Y3LaO6 (110) (space group Ia-3, cubic), outermost layer O, subsurface YO, O and 2 La, from the bulk band edges / HSE / electron affinity (EA) -0.2 eV
CaSrSi (101) (space group Pnma, orthorhombic), outermost layer SrSi, subsurface Sr, from the bulk band edges / r²SCAN / electron affinity (EA) 2.3 eV